Task: estimate the r²SCAN+rVV10 with HSE06 band edges result for bromine replacing selenium in 2H-molybdenum diselenide (remark: this method missed its lab check).
Answer: (0/+1) charge transition level above the VBM 1.05 eV and (0/+1) charge transition level below the CBM 0.35 eV

Q: What does HSE06 give for Zn on In's site in bixbyite In2O3 (Ia-3) (on the 24d site with 6 O neighbours at a mean 2.19 Å) (remark: the host's gap may be too narrow; not checked against measurements)?
A: The (+1/+2) charge transition level above the VBM is 0.76 eV, the (+1/+2) charge transition level below the CBM is 1.85 eV, the (−1/+1) charge transition level above the VBM is 1.16 eV and the (−1/+1) charge transition level below the CBM is 1.45 eV.

Task: estimate the G0W0@r²SCAN + r²SCAN relaxation energies result for P on Zn's site in zinc-blende ZnSe (F-43m) (remark: a charge may not be stable; an unsure finite-size correction; the host's gap may be too narrow; not converged with the cell's size; not checked against measurements).
Answer: (+2/+3) charge transition level above the VBM 0.40 eV

Task: estimate the DD-RSH-CAM + a hydrogenic model with r²SCAN's band mass result for sodium replacing germanium in zincblende Ge₀.₅Si₀.₅ (remark: not converged with the cell's size).
Answer: (−1/0) charge transition level above the VBM 0.03 eV and (−1/0) charge transition level below the CBM 0.98 eV

Task: estimate the rev-vdW-DF2 result for the cross-layer P_SV_S complex in suspended monolayer 2H-WS₂ (remark: such values missed their lab check).
Answer: (0/+1) charge transition level above the VBM -0.20 eV, (0/+1) charge transition level below the CBM 2.07 eV, (+1/0) transition level referenced to vacuum -6.13 eV, (−1/0) charge transition level above the VBM 0.69 eV, (−1/0) charge transition level below the CBM 1.18 eV and (0/-1) transition level referenced to vacuum -5.24 eV

Q: What does r²SCAN+rVV10 + SOC give for Ti-doped 2H-MoS₂ monolayer (free-standing) with Ti replacing Mo and a neighbouring adsorbed H atom (remark: the same atoms are lower as another defect; such values missed their lab check)?
A: The (0/+1) charge transition level above the VBM is -0.19 eV, the (0/+1) charge transition level below the CBM is 1.92 eV, the (+1/0) transition level referenced to vacuum is -6.31 eV, the (−1/0) charge transition level above the VBM is 0.71 eV, the (−1/0) charge transition level below the CBM is 1.02 eV and the (0/-1) transition level referenced to vacuum is -5.42 eV.

Q: What does HSE06 give for O-site N in amorphous In-Ga mixed oxide ([In]:[Ga] = 2:1) (O site originally coordinated by two Ga at 1.87 and 1.92 Å and one In at 2.24 Å) (remark: a learned potential made the glass; not checked against measurements, and a related check on crystals missed; one site in one model; may include the glass's own relaxation)?
A: The (−1/+1) charge transition level above the VBM is 2.19 eV.

Q: What does DD-RSH-CAM + a hydrogenic model with r²SCAN's band mass give for germanium replacing antimony in zincblende gallium antimonide (remark: an unsure finite-size correction; spin-orbit coupling matters here, and is left out; this method missed its lab check)?
A: The (−1/0) charge transition level above the VBM is 0.02 eV and the (−1/0) charge transition level below the CBM is 1.00 eV.
Experimentally, GaSb (F-43m) has a defect level above the valence band of 0.0095 eV (for Ge, acceptor, Sb site).

Q: What does HSE06 give for a substitutional nitrogen impurity (N_O) in low-density (4.75 g cm⁻³) amorphous InGaZnO₄ (oxygen site, original nearest neighbors: Ga 1.80 Å, Zn 1.91 Å, Zn 2.10 Å) (remark: a learned potential made the glass; not checked against measurements, and a related check on crystals missed; one site in one model)?
A: The (−1/+1) charge transition level above the VBM is 1.72 eV.

Task: estimate the DD-r²SCAN result for interstitial O in α-Al2O3 (R-3c) (net spin 1 μB at charge -1 and 0 μB at charge -2) (remark: one charge is never the lowest (negative U)).
Answer: (−2/−1) charge transition level above the VBM 4.85 eV and (−2/−1) charge transition level below the CBM 5.30 eV

Task: estimate the r2SCAN result for oxygen interstitial (O_i) in a-In-Ga-Zn-O with In:Ga:Zn = 1:3:2 (site-averaged value) (remark: a learned potential made the glass; not checked against measurements, and a related check on crystals missed).
Answer: (−2/0) charge transition level above the VBM 0.55 eV

Q: What does DD-RSH-CAM give for lanthanum replacing zirconium in ferroelectric orthorhombic zirconia (remark: less sure for a partly filled d or f shell; this method missed its lab check)?
A: The (−1/+1) charge transition level above the VBM is 1.64 eV and the (−1/+1) charge transition level below the CBM is 4.83 eV.

Task: estimate the HSE06 result for cobalt at an interstitial site in 4H-silicon carbide (ground-state structure at each charge state q) (remark: not checked against measurements).
Answer: (−1/+1) charge transition level above the VBM 2.01 eV, dε(+1/-1)/dP, referenced to the VBM -1 meV/GPa and d[EC − ε(+1/-1)]/dP 3 meV/GPa

Q: What does HSE06 give for O-site N in amorphous In-Zn mixed oxide ([In]:[Zn] = 1:1) (O site originally coordinated by two Zn at 1.87 and 1.95 Å and one In at 2.03 Å) (remark: a learned potential made the glass; not checked against measurements, and a related check on crystals missed; one site in one model)?
A: The (−1/+1) charge transition level above the VBM is 1.67 eV.

Task: estimate the r2SCAN result for a pair made of boron replacing silicon and oxygen replacing nitrogen in β-silicon nitride (ground-state structure at each charge state q) (remark: the pair may not be bound; its two charges lie on unlike sites or axes; not checked against measurements).
Answer: (−2/0) charge transition level above the VBM 4.48 eV, dε(0/-2)/dP, referenced to the VBM 0 meV/GPa and d[EC − ε(0/-2)]/dP 15 meV/GPa

Task: estimate the HSE06 result for a V atom in place of W in an isolated WSe₂ monolayer (2H polytype) with both in-plane lattice constants expanded by 4% (remark: such values missed their lab check).
Answer: (0/+1) charge transition level above the VBM -0.11 eV, (0/+1) charge transition level below the CBM 1.60 eV, (+1/0) transition level referenced to vacuum -5.71 eV, (−1/0) charge transition level above the VBM 0.75 eV, (−1/0) charge transition level below the CBM 0.74 eV and (0/-1) transition level referenced to vacuum -4.85 eV

Q: What does HSE06 give for Zn_Ge in free-standing puckered monolayer GeS (remark: the defect holds the carrier little better than the perfect sheet does; such values missed their lab check)?
A: The (−1/0) charge transition level above the VBM is 2.63 eV, the (−1/0) charge transition level below the CBM is -0.18 eV and the (0/-1) transition level referenced to vacuum is -2.96 eV.

Q: What does DD-r²SCAN give for Ta on Hf's site in HfO2 (Pca21) (net spin 0 μB at charge +1 and 1 μB at charge 0)?
A: The (0/+1) charge transition level above the VBM is 5.03 eV and the (0/+1) charge transition level below the CBM is 1.85 eV.

Task: estimate the DD-RSH-CAM + a hydrogenic model with r²SCAN's band mass result for boron at an interstitial site in rhombohedral antimony telluride (remark: an unsure finite-size correction; a lower state may be missing; spin-orbit coupling matters here, and is left out; this method missed its lab check).
Answer: (0/+1) charge transition level above the VBM 0.28 eV and (0/+1) charge transition level below the CBM 0.00 eV

Task: estimate the r²SCAN with HSE06 band edges result for nickel at an interstitial site in ordered Sc₀.₁₂₅Al₀.₈₇₅N (Cm) (alloy with an ordered atomic arrangement) (remark: a lower state may be missing; less sure for a partly filled d or f shell; the host's gap may be too narrow).
Answer: (+1/+2) charge transition level above the VBM 2.08 eV, (+1/+2) charge transition level below the CBM 3.27 eV, (0/+1) charge transition level above the VBM 2.92 eV and (0/+1) charge transition level below the CBM 2.42 eV

Q: What does G0W0@r²SCAN + r²SCAN relaxation energies give for carbon replacing aluminum in ordered Ga₀.₁₂₅Al₀.₈₇₅N (Cm) (ordered alloy, Wyckoff position 4b, coordinated by 4 N at an average distance of 1.89 Å) (remark: the host's gap may be too narrow; not converged with the cell's size; not checked against measurements)?
A: The (−1/0) charge transition level above the VBM is 4.39 eV.

Task: estimate the r²SCAN+rVV10 + SOC result for an adatom of K on free-standing monolayer 1T-SnS2 (remark: a shallow level, mostly set by the cell's size; depends on the cell's size; such values missed their lab check).
Answer: (0/+1) charge transition level above the VBM 1.60 eV, (0/+1) charge transition level below the CBM 0.35 eV and (+1/0) transition level referenced to vacuum -5.51 eV

Q: What does DD-PBE0 on r²SCAN geometries give for an extra Zn atom in hydrogenated amorphous silicon nitride (SiN:H) with 20% H (mean over cells' lowest sites) (remark: not checked against measurements; the glass is a bond-switching model; the guest binds to a flaw of the glass in some cells)?
A: The (0/+2) charge transition level above the VBM is 2.69 eV.

Q: What does HSE06 give for a pair made of aluminum replacing hafnium and a missing oxygen atom in ordered Hf₀.₅Zr₀.₅O₂ (Pc) (ordered alloy, lowest-energy configuration for each charge state) (remark: not checked against measurements)?
A: The (−1/0) charge transition level above the VBM is 4.32 eV, the dε(0/-1)/dP, referenced to the VBM is 7 meV/GPa and the d[EC − ε(0/-1)]/dP is 4 meV/GPa.